Simulation summary

Q: What does GGA-PBEsol give for Ca2AgSn (space group Amm2) (-0.8% uniaxial strain along [001])?
A: The unit-cell parameter a is 4.844 Å, the b-axis length is 3.777 Å, the cell parameter along the c axis is 11.69 Å, the crystal density is 4.761 g/cm³, the average nearest-neighbor distance is 3.077 Å and the shortest Sn nearest-neighbour distance is 2.953 Å.

Q: What does HSE06@PBE give for Ba2LaNbO6 (space group C2/m) (-1% biaxial strain in the (100) plane)?
A: The theoretical band gap is 5.08 eV.

Q: What does r2SCAN+rVV10 give for W3Ta4 (space group #160) (remark: doubtful: it includes the strain energy of another functional's geometry)?
A: The enthalpy of formation is 0.34 eV/atom.

Task: estimate the SevenNet-0 (machine-learned potential) result for Hg2AsI (space group #156).
Answer: enthalpy of formation -0.02 eV/atom